Calculated properties

- UO (uranium oxide) [R-3m]: r2SCAN+U shear modulus 67 GPa, Young's modulus 170 GPa
- intermetallic Co2NbSn [Fm-3m]: r2SCAN meta-GGA shear modulus 85 GPa, Young's modulus 222 GPa
- ScZrCoNiGa2 [Pmn21], non-spin-polarized: DFT (PBE) shear modulus 34 GPa, Young's modulus 92 GPa
- Cr2Be3Si (chromium beryllium silicide) [P63/mmc], non-spin-polarized: r2SCAN meta-GGA shear modulus 165 GPa, Young's modulus 391 GPa
- BiFeO3 (bismuth iron oxide) [R-3]: r2SCAN+U shear modulus 24.6 GPa, Young's modulus 60 GPa
- intermetallic LaPd2Ga [Cmcm]: r2SCAN meta-GGA shear modulus 26 GPa, Young's modulus 71 GPa
- EuPtSi (europium platinum silicide) [Pnma]: r2SCAN meta-GGA shear modulus 42 GPa, Young's modulus 111 GPa
- hollandite-type MnO2: r2SCAN+U shear modulus 51 GPa, Young's modulus 136 GPa
- Mo3Ni3SiP2 [P-62m]: r2SCAN meta-GGA shear modulus 107.8 GPa, Young's modulus 283 GPa
- intermetallic ScPt4Al [I4/mmm]: r2SCAN meta-GGA shear modulus 86 GPa, Young's modulus 226 GPa
- Ba3SrB8O16 [P2]: r2SCAN+rVV10 shear modulus 33 GPa, Young's modulus 85 GPa
- Tl2BaSnS4 [Cc]: r2SCAN+rVV10 shear modulus 10 GPa, Young's modulus 26 GPa
- Re3SbS3 [R-3]: r2SCAN meta-GGA shear modulus 47 GPa, Young's modulus 113 GPa
- Ir2P (iridium phosphide) [Fm-3m]: r2SCAN meta-GGA shear modulus 103 GPa, Young's modulus 278 GPa
- YbIrAs [P-62m], no spin: r2SCAN meta-GGA shear modulus 74.5 GPa, Young's modulus 190 GPa
- Ti2CO [R-3m]: DFT (PBE) shear modulus 132 GPa, Young's modulus 330 GPa